DFT results

compound, space group, system, method, defect formation energy [eV]
WTi2VC4, R-3m, "neutral vacant carbon site (Va_C) (next to 3 Ti and 3 V), 32-atom cell, from the pure elements", PBEsol, 0.44